DFT results

When a C atom (bonded to 3 H and N; C-N 1.46 Å; one of 2 alike) of intact adsorbed SiMe2(NMe2)2 on p(2×2)-O/Ir(111) (0.25 ML, fcc hollow) (areal coverage of 0.98 per square nanometer) is calculated with r²SCAN ΔSCF on r²SCAN+rVV10 geometries (remark: not checked against measurements), the C 1s core-level shift relative to C bonded to 3 H and N in gas-phase SiMe2(NMe2)2 after adding the work function of the adsorbate-free surface is 0.07 eV, the initial-state part of the C 1s shift (relative to C bonded to 3 H and N in gaseous SiMe2(NMe2)2, after adding the adsorbate-free surface's work function) is 1.85 eV and the final-state (screening) part of the C 1s shift (relative to C bonded to 3 H and N in gaseous SiMe2(NMe2)2, after adding the adsorbate-free surface's work function) is -1.78 eV. When a Rh atom occupying a Si lattice site (RhSi) in β-silicon nitride (optimal growth conditions for doping, Rh at -0.36 eV and Si at -1.6 eV on a chemical-potential scale where the pure elements are 0) is calculated with r²SCAN with HSE06 band edges (remark: not checked against measurements), the defect formation energy at the valence band maximum (q = +1) is 4.89 eV, the defect formation energy at the valence band maximum (q = 0) is 6.29 eV, the defect formation energy at the valence band maximum (q = -1) is 8.71 eV, the defect formation energy at the valence band maximum (q = -2) is 12.27 eV and the midgap formation energy is 5.83 eV. We ran HSE06 on r²SCAN geometries on a Zn atom (bonded to 4 O at 1.90 to 2.12 Å) in a-InGaZnO<sub>4</sub> obtained at a quenching rate of 3 K ps⁻¹ (defect-free, melt-quenched sample 7) (remark: such values missed their lab check; a learned potential made the glass) and found that its C_Q (e²qQ/h) of ⁶⁷Zn is 23.5 MHz. We ran LAK + Boltzmann transport with a constant mean free path on Ca<sub>4</sub>Ni<sub>4</sub>Ge<sub>3</sub> (Cmcm, No. 63) (relaxed using the r2SCAN functional, a the shortest axis and c the longest) (remark: the same calculation in r2SCAN missed its lab check; so anisotropic that a polycrystal's value can lie far from the mean) and found that its ordinary low-field Hall coefficient R<sub>H</sub> for B ∥ a at 295 K (negative for electrons) is -27.3 ×10⁻¹⁰ m³/C, its low-field Hall coefficient R<sub>0</sub> for H ∥ b at T = 295 K is 0.238 ×10⁻¹⁰ m³/C, its low-field ordinary Hall coefficient R<sub>H</sub> at 295 K for B ∥ c is 6.79 ×10⁻¹⁰ m³/C and its orientationally averaged weak-field ordinary Hall coefficient at 295 K is -6.76 ×10⁻¹⁰ m³/C. We ran HSE06+D3(BJ)//r²SCAN+rVV10 on Ti_6 on single-layer WS<sub>2</sub> (best structure from the search, no reaction with the substrate) (remark: the same calculation in r2SCAN+rVV10 missed its lab check; rests on an intact structure that is metastable against reacting with the surface; the program warned about an electronic state) and found that its E<sub>b</sub> = [n E<sub>adatom</sub>/slab − E<sub>cluster</sub>/slab − (n − 1) E<sub>slab</sub>]/n is 1.29 eV, its average binding energy per atom of the supported cluster, free-atom reference (positive = bound) is 3.13 eV and its fragmentation energy into adsorbed clusters of 4 and 2 atoms is 2.21 eV. We ran r²SCAN-D4//PBE0-D3(BJ) on the gas-phase reaction RuOF4 → RuOF3 + F (remark: not checked against measurements) and found that its molar reaction enthalpy at 298 K is 326.0 kJ/mol. When CH<sub>3</sub>C(CH<sub>2</sub>)CH<sub>2</sub>* decomposition to tmm* and H* over Ru(0001) (tmm: trimethylenemethane) is calculated with optB88-vdW//rev-vdW-DF2 (remark: the same calculation in rev-vdW-DF2 missed its lab check), the activation energy from the adsorbed reactant is 0.30 eV. When the gas-phase reaction SeF → Se + F is calculated with a collision-limit estimate on ωB97M(2)//PBE0-D3(BJ) (remark: not checked against measurements), the log₁₀ of the upper-bound high-pressure-limit rate coefficient in s⁻¹ at 200 °C is -21.4, the log₁₀ of the upper-bound high-pressure-limit rate coefficient in s⁻¹ at 300 °C is -15.0 and the log₁₀ of the upper-bound high-pressure-limit rate coefficient in s⁻¹ at 400 °C is -10.5. When NbNiP (Pnma) (r2SCAN structure, axes b < a < c) is calculated with DFT-r2SCAN, the ballistic-limit conductance per cross-sectional area, current crossing the (111) plane is 0.180 ×10¹⁵ S/m². When the reactant complex of the gas-phase reaction Si(CH3)3(N(CH3)2) + HOSiH2OSiH2OH → Si(CH3)3(OSiH2OSiH2OH) + HN(CH3)2 (singlet; path: proton relay through the neighboring OH; second reactant: a molecular model of a pair of neighbouring silanols; surface modeled: silica) is calculated with ωB97M-V//ωB97X-D3(BJ) (remark: not checked against measurements), the H − H(separated reactants) at 298 K is -48.4 kJ/mol. We ran r²SCAN+rVV10//rev-vdW-DF2 on the reaction Ta((CH3)3CN)(N(CH3)2)3* → Ta((CH3)3CN)(CH3NCH2)(N(CH3)2)2* + H* on Al-terminated Al3Ta(110) (remark: this method puts whole depositions too far uphill) and found that its energy change of the surface reaction, each species adsorbed on its own is 0.10 eV. We ran DFT-r2SCAN on a Zn atom (bonded to 4 O; 3.59 Å from the defect) at an O vacancy (charge 0; the missing O was bonded to 3 Ga; nearest metals Ga at 1.6 Å, Ga at 1.6 Å, Ga at 2.4 Å, Ga at 3.2 Å and Zn at 3.4 Å) in In-Ga-Zn oxide (amorphous, 1:2:1 metal atomic ratio) (remark: not checked against measurements; a learned potential made the glass; with the core hole its sign may differ) and found that its Zn 1s XPS binding energy shift (initial-state approximation) referenced to the mean of all Zn sites in the defect-free film is -0.24 eV and its defect-induced initial-state shift in the Zn 1s binding energy of the same atom is 0.07 eV.